With r2SCAN+rVV10, we obtain for the reaction O-H* + MoO2Cl2 → O-MoO2Cl* + HCl at a full inhibitor layer of pivalic acid (bound by tBuCOOH + OH* → C5H9O2* + H2O; 2.8 per nm²), less one molecule per cell, on amorphous SiO2 with 4.1 OH/nm² (cell footprint 1.45 nm²) (remark: one patch of a glass that a learned potential made; the slab has a lower form) a partial charge of the reacting O atom at the transition state from Bader analysis of -1.43 e, a partial charge of the reacting H atom at the transition state from Bader analysis of 0.51 e, a partial charge of the reacting Mo atom at the transition state from Bader analysis of 2.61 e and a partial charge of the reacting Cl atom at the transition state from Bader analysis of -0.52 e.